DFT results

Crystal	Symmetry	Case	Theory	Remark	Result
SnGeSSe3	P3m1, #156	In_Ge (next to 6 Se), 1 out of 6	HSE06+D3(BJ)	-	calculated widest DOS gap near the Fermi level EF 0.661 eV; calculated energy gap between occupied and unoccupied states 0.000 eV
Y3Co2Sn3(0 1 0) surface	C2/m, #12	thickness t = 4.3 Å	DFT-r2SCAN	-	density of states within about 0.2 eV of the Fermi energy 0.803 states/eV per atom
ScSe	P-6m2	(11-20) surface, 9.0 Å film	DFT-PBEsol	-	calculated band-gap energy 0.00 eV
CdHg6SeS6	Imm2, #44	-	Stillinger-Weber (force field)	-	isotropic shear modulus μ (Hill approximation) 25.26 GPa; polycrystalline Young's modulus (Hill) 67.14 GPa; maximum phonon frequency at Γ (simulation cell) 351.5 cm-1; Hill-averaged Poisson ratio 0.329; longitudinal wave speed cL in a polycrystal 3.662 km/s; S-wave velocity of the polycrystalline material 1.849 km/s
Ba2MgP2	Cmc21, #36	-	BEEF-vdW	-	hole effective mass mh* harmonically averaged over directions 0.549 m₀
Zr3Pd2Al	P4/mmm, #123	Hf_Zr (next to 4 Al, 4 Pd and 4 Zr), 1 out of 12	DFT-r2SCAN	-	density of states within about 0.4 eV of the Fermi energy 0.854 states/eV per atom
WOCl4	I4, #79	substitutional vanadium impurity at the W site, 1 out of 5	LDA+U	-	net spin magnetization integrated over the cell 0.988 μB; maximum site-projected spin moment 0.166 μB
Sn2GeSi9	P3m1, #156	neutral V_Sn (next to 3 Ge and 1 Si), 48 atoms per supercell, pure elements as reference	DFT-r2SCAN	-	defect formation energy 1.72 eV
CoPbO6At	P312	-	DFT-PBEsol	-	E_f -0.78 eV/atom
IrSn2	Fm-3m, #225	substitutional vanadium impurity at the Sn site, 1 out of 16	DFT (LDA)	doubtful: it includes the strain energy of another functional's geometry	substitution energy 0.24 eV
V8Ni	I4/mmm, #139	-	MACE-MPA-0 (machine-learned potential)	-	isotropic shear modulus μ (Hill approximation) 49.48 GPa; polycrystalline Young's modulus (Hill) 136.8 GPa; C11 269.1 GPa; C12 152.8 GPa; C13 154.6 GPa; C33 275.2 GPa
Ta4Nb4Ru	I4/mmm, #139	-	DFT-PBEsol	-	density of states within about 0.4 eV of the Fermi energy 0.995 states/eV per atom; Ta8Ru–Nb8Ru mixing energy (I4/mmm endmembers as reference) 25.51 meV/atom
CdZn3Se2Te2	R3m, #160	-	Stillinger-Weber (force field)	-	isotropic shear modulus μ (Hill approximation) 26.15 GPa; polycrystalline Young's modulus (Hill) 68.58 GPa; C11 104.0 GPa; C12 45.87 GPa; C13 38.37 GPa; C33 93.75 GPa
Zn8Se4TeS3	R3m	-	DFT-PBEsol	-	volume per atom 21.8 Å³ per atom
CaPt2AuO6	C2/m, #12	-	r²SCAN-L	-	density of states within about 0.4 eV of the Fermi energy 0.272 states/eV per atom
CuBO2	I-42d	(110) surface, 15.2 Å film	TASK	-	calculated smallest direct gap 1.750 eV
delafossite CuInO2	R-3m	-	revPBE0	-	calculated widest DOS gap near the Fermi level EF 2.461 eV; calculated energy gap between occupied and unoccupied states 2.461 eV
FePt4Pd	P4/mmm, #123	-	PBEsol+DMFT	-	largest long-lived d-shell local moment in the paramagnetic state 2.607 μB; largest instantaneous d-shell moment m_inst 2.837 μB
Tl2PdBr4	P4/mmm	neutral Br-on-Tl antisite, 28-atom cell	DFT-r2SCAN	-	net spin magnetization integrated over the cell 1.907 μB; maximum site-projected spin moment 0.838 μB
Al3Ga3As2Sb4	C222	-	SevenNet-l3i5 (machine-learned potential)	-	Debye temperature from elastic constants 196.0 K
LaZn3Si(1 0 0) surface	I4mm, #107	thickness t = 8.3 Å	DFT-r2SCAN	-	workfunction 3.70 eV
BaPt2P3	P21/c, #14	Co_Pt (site 1 of 3), 1 out of 8	PET-OMat-S (machine-learned potential)	-	substitution energy 1.14 eV
In4P3Sb	P1, #1	Sn_In (site 1 of 8), 1 out of 16	SevenNet-l3i5 (machine-learned potential)	-	substitution energy 0.42 eV
CaPdIn2	Cmcm, #63	-	DFT-PBEsol	-	Debye temperature from elastic constants 241.3 K
Ba3ScZr2O9	P-3m1, #164	neutral V_O (next to 2 Zr), 30 atoms per supercell, pure elements as reference	DFT (LDA)	doubtful: it includes the strain energy of another functional's geometry	defect formation energy 1.32 eV
Ti4C2AsP(11-20) surface	P-6m2, #187	thickness t = 4.7 Å	PET-OMat-S (machine-learned potential)	-	surface energy σ 2.20 J m-2
Ag2HgSiSe2Te2	C2, #5	neutral Ag_i, 32 atoms per supercell, pure elements as reference	DFT-r2SCAN	doubtful	defect formation energy 0.98 eV
TaZn8(1 0 0) surface	I4/mmm, #139	thickness t = 8.2 Å	DFT-PBEsol	-	workfunction 4.23 eV
LaRh2Zn5(0 1 0) surface	Immm, #71	thickness t = 11.2 Å	DFT-HSE06	-	calculated band-gap energy 0.00 eV
Ni5InP	P4/mmm, #123	Ag_Ni (12-fold site), 1 out of 20	vdW-DF-cx	doubtful: it includes the strain energy of another functional's geometry	substitution energy 0.80 eV
PtPd2Te3Se3	P3m1, #156	-	PET-OMat-S (machine-learned potential)	-	bulk elastic modulus 54 GPa
InAl2NAs2(11-20) surface	P3m1, #156	thickness t = 5.8 Å	TASK	-	EA 3.83 eV